{"compound": "amorphous HfO2 film surface with an areal OH density of 6.7/nm²", "system": "reaction OH* + HCOOH → O2CH* + H2O, A = 1.19 nm², P = 10 Pa", "method": "transition-state theory on ωB97M-V//r2SCAN+rVV10", "remark": "not checked against measurements; an upper limit; one patch of a glass that a learned potential made", "−kB d ln k_des/d(1/T) of the gaseous product at 250 °C [eV]": 1.07, "log10 k_des (k_des in s⁻¹) for the gaseous product at 250 °C": 6.7}